- C19H16N2O (P-1): r2SCAN+rVV10 energy separation between the two highest valence bands 0.08 eV
- AgNa2RbBr4 (Cmcm): r2SCAN+rVV10 energy separation between the two highest valence bands 0.00 eV